Calculated properties

titanium tin platinum selenide TiSn₂Pt₂Se₁₀ (space group C2/m), 2D form, 1-layer slab by rVV10 => formation energy from the elements -0.4 eV per atom
Pb₄SnS₄Se (space group Cm) by DFT (PBEsol) => formation energy from the elements -0.5 eV per atom
Ti5Cr2C2N5 (space group R3m) by r2SCAN meta-GGA (remark: doubtful: it includes the strain energy of another functional's geometry) => formation energy from the elements -1.4 eV per atom
hafnium zirconium ruthenium carbide Hf₂ZrRu₉C₃ (space group P3̄m1) by DFT (PBEsol) => formation energy from the elements -0.4 eV per atom
Mg2Rh (space group Cmcm) by r2SCAN+rVV10 (remark: doubtful: it includes the strain energy of another functional's geometry) => formation energy from the elements -0.4 eV per atom
MgAlInSnO₆ (space group R3) by DFT (PBEsol) => formation energy from the elements -2.2 eV per atom
Sc₂Hf₂Zr intermetallic (space group R3̄m) by MACE-MPA-0 (machine-learned potential) => formation energy from the elements 0.1 eV per atom
Hf4ZrSe8Te2 (space group Cm), sheet, 1 layer by r2SCAN+D3(BJ)-ATM (remark: doubtful: it includes the strain energy of another functional's geometry) => formation energy from the elements -1.4 eV per atom
MoCuRu3Ni3 (space group Pmm2) by vdW-DF2 => formation energy from the elements 0.1 eV per atom
MnPtSe3S (space group Pm) by r2SCAN meta-GGA (remark: doubtful: it includes the strain energy of another functional's geometry) => formation energy from the elements -0.5 eV per atom
cubic Zn₃N₂ by MACE-MPA-0 (machine-learned potential) => formation energy from the elements 0.1 eV per atom; vs lab value: formation enthalpy = -22.6 kJ/mol (cubic, 298 K)
Ba₂SiS₄ (space group Ama2) by DFT-LDA (remark: doubtful: it includes the strain energy of another functional's geometry) => formation energy from the elements -1.7 eV per atom
gadolinium cobalt carbide GdCoC₂ (space group Cc) by r2SCAN meta-GGA => formation energy from the elements -0.4 eV per atom
Ga₅AlP₄As₂ (space group Pm) by PET-OMAD-S (machine-learned potential) => formation energy from the elements -0.4 eV per atom
cadmium mercury oxide Cd₂HgO₃ (space group R3̄m) by r2SCAN meta-GGA => formation energy from the elements -1.0 eV per atom
In₂Ga₂S₃Se (space group Cm), 2D form, 1-layer slab by SCAN (remark: doubtful: it includes the strain energy of another functional's geometry) => formation energy from the elements -0.7 eV per atom
titanium selenide Ti₃Se₂ (space group I4/mmm) by mBEEF (remark: doubtful: it includes the strain energy of another functional's geometry) => formation energy from the elements -0.9 eV per atom
La₂Pd₄As₃Te (space group P4̄m2) by r2SCAN+SOC (remark: doubtful: it includes the strain energy of another functional's geometry) => formation energy from the elements -0.9 eV per atom
Pd6Ni2AgSn3 (space group C2/m) by r2SCAN meta-GGA (remark: doubtful: it includes the strain energy of another functional's geometry) => formation energy from the elements -0.3 eV per atom
CsICl₆ (space group R3̄m) by PET-OMat-S (machine-learned potential) => formation energy from the elements -0.9 eV per atom
titanium cobalt germanide Ti₄CoGe₃ (space group I4/mcm) by SevenNet-0 (machine-learned potential) => formation energy from the elements -0.7 eV per atom
Fe₂Sc₄Si₃Ge (space group Cm) by HSE06 hybrid DFT (remark: doubtful: it includes the strain energy of another functional's geometry) => formation energy from the elements -0.5 eV per atom
palladium telluride Pd₄Te (space group Fdd2) by TM (remark: doubtful: it includes the strain energy of another functional's geometry) => formation energy from the elements -0.2 eV per atom
Hf2Ta2C3 (space group R3m) by r2SCAN+SOC (remark: doubtful: it includes the strain energy of another functional's geometry) => formation energy from the elements -0.8 eV per atom
HgZn₂Se₂Te (space group P3m1) by BLYP+D3 (remark: doubtful: it includes the strain energy of another functional's geometry) => formation energy from the elements -0.4 eV per atom
BiSb₃As₄Se₄ (space group Cm) by GAM (remark: doubtful: it includes the strain energy of another functional's geometry) => formation energy from the elements 0.0 eV per atom
Sc2TiZn6 (space group P6/mmm) by PET-OMat-S (machine-learned potential) => formation energy from the elements -0.3 eV per atom
tantalum niobium germanide Ta₃Nb₂Ge (space group Cmmm) by r2SCAN meta-GGA => formation energy from the elements -0.1 eV per atom
Ba₄LiCu₂AgAs₄ (space group Cm) by r2SCAN meta-GGA => formation energy from the elements -0.9 eV per atom
Y₈Bi₂TeS₅ (space group Immm) by SevenNet-0 (machine-learned potential) => formation energy from the elements -1.6 eV per atom
RbCdBiBr₅Cl (space group P1) by r2SCAN meta-GGA => formation energy from the elements -1.3 eV per atom
ZrGeSSe3 (space group Cmc21), sheet, 1 layer by rev-vdW-DF2 (remark: doubtful: it includes the strain energy of another functional's geometry) => formation energy from the elements -0.8 eV per atom